Calculated properties

1. aqueous ligand substitution [MoO3(OH)]⁻ + H2O2 → [MoO2(O2)(OH)]⁻ + H2O, ligand, in any protonation state: peroxide: ωB97M-V/SMD//B3LYP-D4 with no outer waters (remark: not checked against measurements, and ωB97M-V/SMD's mean absolute error on binding constants is 8.1 log units) log10 equilibrium constant (25 °C) 3.9, Δ_rG⦵(25 °C) -22.4 kJ mol⁻¹
2. [TaO(C2H4NO2)(OH)2(H2O)](aq) + C2H5NO2(aq) = [TaO(C2H4NO2)2(OH)(H2O)](aq) + H2O, ligand, in any protonation state: glycinate: r2SCAN-D4/SMD//B3LYP-D4 with 12 explicit outer waters (remark: not checked against measurements, and ωB97M-V/SMD's mean absolute error on binding constants is 1.8 log units) log10 equilibrium constant (25 °C) -1.8